PBEsol on r²SCAN geometries predicts that Ge substituting for Mo at the (112) coherent twin boundary in cubic Mo (Im-3m) (remark: not checked against measurements) has a segregation energy at the site closest to the fault plane (negative = bound) of -0.059 eV and a segregation energy at the lowest-energy site near the fault (negative = bound) of -0.212 eV.
HSE06 predicts that a vacant O site with 2 N occupying 2 adjacent O sites, near the amorphous HfO2/amorphous In2O3 interface (1.3 Å into the amorphous In2O3 from interface 1) (remark: one site in one model) has a net spin moment of the cell at charge 0 of 0.00 μ_B.
PBEsol on HSE06 geometries gives iron substituting for silicon in 4H-SiC (4H polytype, charge -1, spin 5/2, on the hexagonal site of Si, about C3v symmetry, nucleus: C with 3 Si at 1.84 to 1.85 Å and 1 Fe at 2.01 Å, 2.01 Å from the atom with the most spin, mean of 3 alike) a carbon-13 contact hyperfine coupling of 1.44 MHz, an axial component b of the carbon-13 hyperfine tensor (A∥ = a + 2b) of 2.84 MHz and a Voronoi atomic spin population ρ of 0.182 electrons.
LAK predicts that orthorhombic ScCuSi (Pnma) (r2SCAN structure, axes b < a < c) has a ballistic conductance per unit area across the (111) plane of 0.217 ×10¹⁵ S/m².
r²SCAN+rVV10 gives the reaction Si-C + NH3 → Si-NH2 + H-C of one molecule with one Si-C bond in amorphous SiBCN (hydrogen content 8 at.%, cell composition Si28B24N54C8H10) (at one 1.77 Å bond picked for a low transition state and for a low product, with the attacked Si bonded to 2 N and 1 C, and the leaving C to 1 B and 2 Si at angles of 110° and 117° to the bond) (remark: this method missed its lab check on reaction energies; the glass is a bond-switching model; other bonds change too; this glass's gap and easiest reactions may be those of defects; the attacked bond doesn't fully break) a reaction energy relative to the gas-phase molecule and the pristine glass (negative = exothermic) of -2.55 eV.
r²SCAN-D4//ωB97X-D3(BJ) predicts that the gas-phase ion-pair formation e⁻ + Pt(cod) → Pt⁻ + cod⁺ + e⁻ (cod: 1,5-cyclooctadiene) (remark: not checked against measurements) has a thermochemical threshold at 0 K of 8.97 eV.
HISS predicts that O at an interstitial site in amorphous In-Ga oxide (In:Ga = 2:1 at. ratio) (at a site where it rests at charge 0 as a peroxide ion, with O bonded to Ga at 2.03 Å, In at 2.17 Å, In at 2.58 Å, and O bonded to Ga at 2.13 Å, In at 2.23 Å) (remark: a learned potential made the glass; not checked against measurements, and a related check on crystals missed; a single hole may be bound too weakly; one site in one model) has an effective Hubbard correlation energy U of the defect of -1.73 eV.
r2SCAN predicts that HfO2 in the monoclinic P21/c phase (clamped to the polar phase's (001) plane at +1% biaxial strain, in its own lowest orientation) (remark: not checked against measurements) has a ΔE relative to the polar Pca2_1 film of -55.6 meV per formula unit.
PBE0-D3(BJ)//ωB97X-D3(BJ) gives the gas-phase dissociative ionization e⁻ + MnCp(OH) → MnCp + OH⁺ + 2 e⁻ (remark: not checked against measurements) a thermochemical threshold at 0 K of 16.98 eV.
ωB97M-V//ωB97X-D3(BJ) gives gaseous IrO2F2⁻ (anion of: difluorodioxoiridium) a 2S+1 (ground state) of 1.
LDA predicts that wurtzite Al0.67Sc0.33N with Zn on 18.8% of the cation sites and compensating vacancies on 6.25% of the N sites (stress-free, one quasi-random Al23Sc16Zn9N45 cell, uniform polarization reversal through the layered hexagonal structure) (remark: not checked against measurements) has a polarization switching barrier of 23.8 meV per formula unit and a reaction energy of polarization switching, E_final − E_initial, without dopant rearrangement of 2.3 meV per formula unit.
RPBE on rescaled r²SCAN geometries predicts that a free-standing 3.04 nm thick (100) film of Cu (Fm-3m) (17 atomic layers) (remark: this method missed its lab check on elements' work functions) has a workfunction ϕ of 4.31 eV.
RPBE on r²SCAN+rVV10 geometries gives one Li atom on free-standing monolayer 1H-MoS2 with O in place of one S of the upper face (remark: the same calculation in r2SCAN+rVV10 missed its lab check) a binding energy at the most stable site, relative to the free atom (positive = bound) of 1.79 eV, a relative energy of the permeation transition state (reference: isolated atom) of 3.20 eV, an energy relative to an adatom on the pristine sheet at its deepest site of -0.39 eV and an energy relative to an adatom on the pristine sheet at the transition state for passing through of 4.61 eV.
harmonic transition-state theory on rev-vdW-DF2 predicts that the reaction Al(CH3CH(CH2)CH3)2(Cp)* → Al(CH3CH(CH2)CH3)(Cp)* + CH3CH(CH2)CH3* on Al-terminated Al3Ti(110) (remark: this method missed its lab check on barriers; the path may rise further; only an estimate, as no saddle converged) has a log10(kf/s⁻¹) at 200 °C of 5.1, a log10(kf/s⁻¹) at 300 °C of 6.4, a log10(kf/s⁻¹) at 400 °C of 7.4, a 300 °C reverse rate constant per site at unit coverages, log10(k/s⁻¹) of -0.1 and a log₁₀ of the surface reaction probability per collision from the gas phase at 300 °C of -4.9.
optB88-vdW//rev-vdW-DF2 predicts that cyclo[CCH(O)CH2CH2CCHCH2CH]* → CCHCH2CHCCH2CH2CHO* on Ir(111) (remark: not checked against measurements) has a reaction energy with each species adsorbed separately of -0.05 eV.
PBE0-D3(BJ)//ωB97X-D3(BJ) predicts that the gas-phase EI fragmentation pathway Ir(CO)3(NO) + e⁻ → [Ir(CO)2(NO)]⁺ + CO + 2e⁻ (remark: not checked against measurements) has a thermochemical threshold at 0 K of 10.05 eV.
r²SCAN+rVV10 predicts that the 180° domain wall on (11-20) in wurtzite MgTe (the armchair inversion boundary, at -3% biaxial strain across the polar axis) has a mean Mg bond length inside a domain of 2.759 Å, a mean bond length of Mg at the wall of 2.753 Å and a mean magnesium bond length at the transition state of the moving domain wall of 2.744 Å.
PBEsol ΔSCF on r²SCAN geometries gives Se on O's site in monoclinic ZrO2 (P21/c) (charge 0, on the O site with 3 Zr at 2.05 to 2.16 Å, atom: O with 4 Zr at 2.08 to 2.28 Å, 4.4 Å from the defect) (remark: such values missed their lab check) an O 1s core-level shift relative to the same site in the perfect crystal of 0.30 eV and an O 1s XPS chemical shift vs. the mean of all oxygen sites in the defect-free crystal of 0.52 eV.
RPBE//rev-vdW-DF2 predicts that CCHCHCHCHC_ads → CCHCHCCHC_ads + H_ads on silicon-terminated TiSi2(111) with the C54 structure (remark: not checked against measurements; the surface itself rearranges) has a reaction energy with each species adsorbed separately of 0.29 eV.
r2SCAN predicts that cubic Nb (Im-3m) (in shear on (123) along [11-1], other stresses relaxed) (remark: the structure may change to another form before the highest stress) has a Cauchy shear stress τ under 1.92% shear deformation of 0.35 GPa, a Cauchy shear stress τ under 2.4% shear deformation of 0.34 GPa, a Cauchy shear stress τ under 3.5% shear deformation of 0.71 GPa, a Cauchy shear stress τ under 7% shear deformation of 1.99 GPa, a Cauchy shear stress τ under 10.5% shear deformation of 3.22 GPa and a Cauchy shear stress τ under 14% shear deformation of 4.91 GPa.
HSE06+rVV10 on r²SCAN+rVV10 geometries gives single Pb atom on freestanding graphene with a H-terminated four-atom hole (one C and its three neighbours), one H on each of 6 rim atoms (remark: the same calculation in r2SCAN+rVV10 missed its lab check) a binding energy at the most stable site, relative to the free atom (positive = bound) of 1.47 eV, a relative energy of the permeation transition state (reference: isolated atom) of 0.28 eV, an energy relative to an adatom on the pristine sheet at its deepest site of -1.01 eV and an energy relative to an adatom on the pristine sheet at the transition state for passing through of 0.74 eV.
HSE06 predicts that palladium at an interstitial site in monoclinic HfZrO4 (Pc) (an ordered alloy, in the lowest form on its migration path) (remark: a rival form or path lies close; not checked against measurements) has a minimum principal component of the elastic dipole tensor for q = 0 (positive = expansive) of 11.4 eV, an intermediate principal elastic dipole component, charge 0 (sign convention: positive = expansive) of 20.4 eV and a largest principal value of the elastic dipole tensor in charge state 0 (positive for lattice expansion) of 29.4 eV.
RPBE//r²SCAN+rVV10 predicts that the etch reaction Ni(s) + 2 Hhfac(g) → Ni(hfac)2(g) + H2(g) of solid Ni (Fm-3m) (remark: only r2SCAN+rVV10 has a lab check's verdict; a structure isn't fully relaxed; another spin state is close in energy) has an energy change of the overall reaction per etched atom of 0.46 eV.
ωB97X-D3(BJ) gives gaseous GeCl3(OtBu)⁺ (doublet, cation of: (tert-butoxy)trichlorogermane) (remark: the ion is at best metastable) a largest Cl–Ge–O bond angle of 107 °.